Computed values

r2SCAN with spin–orbit coupling gives tetragonal Co2LaAs2 (P4/nmm) a magnetocrystalline anisotropy K of -0.65 MJ/m³ and a magnetocrystalline anisotropy (MCA) of -0.34 meV per magnetic atom. r2SCAN with spin–orbit coupling gives orthorhombic Pt6NiGe (Fmmm) a magnetocrystalline anisotropy K of 3.19 MJ/m³ and a magnetocrystalline anisotropy (MCA) of 2.4 meV per magnetic atom. r2SCAN with spin–orbit coupling gives monoclinic Pt4Pd2V (C2/m) a magnetocrystalline anisotropy K of 1.10 MJ/m³ and a magnetocrystalline anisotropy (MCA) of 0.71 meV per magnetic atom. r2SCAN with spin–orbit coupling gives NiAu3 (I4/mmm) a magnetocrystalline anisotropy K of 0.15 MJ/m³ and a magnetocrystalline anisotropy (MCA) of 0.058 meV per magnetic atom. r2SCAN with spin–orbit coupling predicts that tetragonal Al2Ir2NiCoTi2 (P-4m2) has a magnetocrystalline anisotropy K of -0.70 MJ/m³ and a magnetocrystalline anisotropy (MCA) of -0.47 meV per magnetic atom. r2SCAN with spin–orbit coupling predicts that tetragonal ZnCoTi6 (I4/mmm) has a magnetocrystalline anisotropy K of 0.025 MJ/m³ and a magnetocrystalline anisotropy (MCA) of 0.020 meV per magnetic atom. r2SCAN with spin–orbit coupling predicts that ScFeGa (Imma) has a magnetocrystalline anisotropy K of 0.19 MJ/m³, a magnetocrystalline anisotropy (MCA) of 0.056 meV per magnetic atom and a μ₀H_a of 1.2 T. r2SCAN with spin–orbit coupling predicts that tetragonal Pt9PdCr2 (P4/mmm) has a magnetocrystalline anisotropy K of -0.25 MJ/m³ and a magnetocrystalline anisotropy (MCA) of -0.14 meV per magnetic atom.